DFT results

compound, case, method, remark, result
aluminum nitride, Be_Al, DD-RSH-CAM, -, "shortest Be–N separation, defect charge 0 1.72 Å; displacement of Be from the lattice site in charge state 0 0.45 Å; shortest Be–N separation, defect charge -1 1.83 Å; displacement of Be from the lattice site in charge state -1 0.03 Å"
bare W(110) surface, "reaction acetone → C3H5O* + H* (by C-H scission), A = 1.13 nm² per cell", RPBE//r2SCAN+rVV10, not checked against measurements, "reaction energy from the separated reactants to the adsorbed products, with the surface annealed -1.14 eV"